Relaxed structures from a DFT study of the aqueous oxidation of the Si-C bond of Si(OSiH3)2(OH)-CH3 (a cluster model of a low-k organosilicate) by H2SO5; 3 further explicit waters, its parts already together, multistep oxidation

They can include metastable forms and fragments. Learned potentials proposed many of the starting structures.

The reactants' complex (1 C, 18 H, 11 O, 1 S and 3 Si atoms, singlet), relaxed in B3LYP-D4 in a continuum of water:
34
pbc="F F F"
O -0.492 -0.531 -1.349
Si -1.432 -1.425 -0.316
O -1.937 -0.427 0.871
Si -2.412 -0.067 2.401
O -0.494 -2.599 0.319
Si 0.399 -3.197 1.565
C -2.858 -2.122 -1.239
O 3.655 1.852 -1.023
O 2.771 1.659 0.094
S 2.573 0.041 0.417
O 2.13 -0.565 -0.835
O 3.851 -0.452 0.877
O 1.538 0.154 1.432
O -0.531 2.052 -1.351
O 1.663 2.577 -2.716
O -0.177 2.378 1.14
H -0.601 1.037 -1.405
H -3.212 -1.189 2.953
H -1.231 0.156 3.265
H -3.242 1.159 2.359
H 1.841 -3.067 1.255
H 0.082 -2.465 2.815
H 0.059 -4.63 1.731
H -3.437 -1.316 -1.718
H -2.516 -2.815 -2.024
H -3.529 -2.67 -0.558
H 0.424 1.632 1.358
H 0.49 -0.591 -1.213
H 2.999 2.106 -1.73
H 0.301 2.303 -1.866
H 1.647 2.07 -3.546
H 1.741 3.507 -2.988
H 0.313 3.181 1.376
H -0.374 2.26 -0.346

The products' complex (1 C, 18 H, 11 O, 1 S and 3 Si atoms, singlet), relaxed in B3LYP-D4 in a continuum of water:
34
pbc="F F F"
O -0.861 0.516 -0.814
Si -1.239 -0.499 0.398
O -2.663 -0.175 1.08
Si -3.768 0.864 1.73
O -1.271 -1.995 -0.198
Si -0.513 -3.414 -0.574
C -0.084 -0.914 2.855
O -0.045 -0.343 1.531
O 2.098 -1.14 -1.615
S 1.801 -0.436 -2.878
O 0.22 -0.397 -3.005
O 2.259 0.955 -2.837
O 2.227 -1.168 -4.051
O -0.298 2.979 -0.243
O 2.335 0.122 0.622
O 2.379 2.426 -0.516
H -0.681 1.496 -0.622
H -4.987 0.087 2.044
H -3.213 1.464 2.966
H -4.079 1.931 0.75
H -1.409 -4.522 -0.17
H 0.768 -3.508 0.161
H -0.276 -3.468 -2.033
H 0.809 -0.57 3.39
H -0.079 -2.013 2.797
H -0.985 -0.574 3.386
H 2.311 -0.407 -0.251
H -0.204 -0.005 -2.176
H -0.609 3.625 -0.896
H 0.684 2.962 -0.333
H 3.145 3.016 -0.441
H 2.397 1.098 0.323
H 1.417 -0.017 1.037
H 2.413 2.026 -1.419

The reactants' complex (1 C, 18 H, 11 O, 1 S and 3 Si atoms, singlet), relaxed in B3LYP-D4 in a continuum of water:
34
pbc="F F F"
O -0.787 -1.007 -1.279
Si -0.99 -1.807 0.221
O -1.48 -0.698 1.288
Si -1.615 0.837 1.874
O -2.21 -2.839 -0.041
Si -3.836 -3.133 -0.023
C 0.577 -2.655 0.627
O 1.147 0.762 0.509
O 1.116 1.615 -0.65
S 2.08 0.995 -1.839
O 1.524 -0.332 -2.13
O 1.864 1.98 -2.871
O 3.426 0.916 -1.305
O -2.474 0.608 -2.059
O 4.581 2.836 0.389
O 2.579 2.226 2.136
H -1.515 -0.299 -1.644
H -0.537 1.112 2.849
H -1.598 1.82 0.768
H -2.923 0.912 2.569
H -4.033 -4.581 0.211
H -4.415 -2.747 -1.331
H -4.475 -2.348 1.06
H 1.39 -1.927 0.757
H 0.853 -3.359 -0.174
H 0.459 -3.224 1.563
H 4.243 2.238 -0.31
H 0.138 -0.751 -1.624
H -2.312 1.473 -1.644
H -2.427 0.764 -3.017
H 1.692 1.322 1.154
H 4.538 3.724 0.003
H 2.094 3.024 2.397
H 3.325 2.545 1.567

An intermediate (1 C, 18 H, 11 O, 1 S and 3 Si atoms, singlet), relaxed in B3LYP-D4 in a continuum of water:
34
pbc="F F F"
O 0.478 -2.271 -2.056
Si 0.677 -0.8 -0.55
O 0.92 0.294 -1.735
Si 0.289 1.334 -2.832
O -0.883 -1.19 -0.246
Si -2.402 -0.708 0.136
C 2.087 -1.833 0.065
O 0.86 0.349 0.837
O -0.177 1.361 0.781
S 0.484 2.884 0.894
O 1.41 3.028 -0.207
O -0.74 3.653 0.8
O 1.133 2.928 2.202
O -1.826 -2.075 -3.412
O 0.193 1.61 4.381
O 0.499 -0.547 3.202
H -0.377 -2.191 -2.566
H -0.218 0.567 -3.999
H -0.835 2.106 -2.254
H 1.359 2.25 -3.288
H -2.506 -0.383 1.578
H -3.317 -1.835 -0.168
H -2.796 0.469 -0.674
H 2.623 -1.353 0.897
H 2.804 -2.017 -0.75
H 1.71 -2.809 0.407
H 0.461 2.221 3.65
H 1.187 -2.275 -2.719
H -2.559 -2.526 -2.964
H -2.127 -1.158 -3.514
H 0.682 -0.241 2.235
H -0.741 1.801 4.562
H 0.348 0.349 3.773
H 1.3 -0.993 3.53
